Computed values

With r2SCAN, we obtain for a N atom occupying an O lattice site in HfO2 [Pca2_1] (O site type: 3 × Hf at mean 2.10 Å, spin polarization 0 μB at q = +3 and 1 μB at q = +2) (remark: it has rearranged away from the named sites; the carrier changes its orbital on the way; one vibration describes it poorly; such barriers missed their lab check, and real ones can be far lower) a classical hole capture barrier at charge +2 from the configuration coordinate diagram of 0.49 eV.

Calculations on a Mg atom occupying a Ti lattice site in anatase TiO2 (net magnetization 2 μB (q = +2), 1 μB (q = +1)) with r2SCAN (remark: the same atoms are lower as another defect; one charge would lose its carrier to a band; the host also self-traps holes; from an extrapolated curve; such barriers missed their lab check, and real ones can be far lower) yield a classical hole capture barrier at charge +1 from the configuration coordinate diagram of 0.24 eV and an Eb (Marcus), hole capture, q = +1 of 0.26 eV.

With HSE06, we obtain for a S atom occupying an O lattice site in cassiterite (SnO2) (N↑ − N↓ equivalent to 0 μB at q = +2 and 1 μB at q = +1, higher-lying local minimum at q = +2) (remark: one charge is never the lowest (negative U); a lower electronic state was found; one vibration describes it poorly; such barriers missed their lab check, and real ones can be far lower) a classical electron capture barrier at charge +2 from the configuration coordinate diagram of 0.26 eV and a classical hole capture barrier at charge +1 from the configuration coordinate diagram of 0.56 eV.

Calculations on N on As's site next to a vacancy of As in zinc-blende GaAs [F-43m] (net spin 1 μB at charge 0 and 0 μB at charge -1, in a metastable form at charge 0) with DD-r²SCAN (remark: one charge is never the lowest (negative U); one vibration describes it poorly; such barriers missed their lab check, and real ones can be far lower) yield a classical electron capture barrier at charge 0 from the configuration coordinate diagram of 0.01 eV.

Calculations on a W atom occupying a Hf lattice site neighboring H in an interstitial position in ordered Hf0.5Zr0.5O2 [Pc] (net magnetization 0 μB (q = +3), 1 μB (q = +2)) with HISS (remark: the pair isn't bound at some charges; the host also self-traps holes; such barriers missed their lab check, and real ones can be far lower) yield a classical hole capture barrier at charge +2 from the configuration coordinate diagram of 1.31 eV and an Eb (Marcus), hole capture, q = +2 of 1.08 eV.

With HISS, we obtain for an O atom occupying a N lattice site neighboring O in an interstitial position in beta-Si3N4 (N site type: 3 × Si at mean 1.74 Å, spin polarization 1 μB at q = -2 and 0 μB at q = -3) (remark: one charge is never the lowest (negative U); one vibration describes it poorly; such barriers missed their lab check, and real ones can be far lower) a classical electron capture barrier at charge -2 from the configuration coordinate diagram of 0.31 eV, an electron capture barrier from Marcus theory (initial charge state -2) of 0.05 eV and an Eb (Marcus), hole capture, q = -3 of 1.32 eV.

Calculations on Zn on In's site next to a vacancy of In in bixbyite In2O3 [Ia-3] (on the In site with 6 O neighbours at a mean 2.18 Å and the In site with 6 O neighbours at a mean 2.19 Å, net spin 3 μB at charge +1 and 2 μB at charge 0) with HISS (remark: the same atoms are lower as another defect; the spin is unsure; the host also self-traps holes; from an extrapolated curve; such barriers missed their lab check, and real ones can be far lower) yield a classical hole capture barrier at charge 0 from the configuration coordinate diagram of 0.00 eV.

With r2SCAN, we obtain for a S atom occupying a C lattice site neighboring the C self-interstitial in 4H-SiC [P6_3mc] (C_h site, net magnetic moment 0 μB when the charge is 0 and 1 μB when it is -1) (remark: it has rearranged away from the named sites; such barriers missed their lab check, and real ones can be far lower) a classical electron capture barrier at charge 0 from the configuration coordinate diagram of 0.07 eV.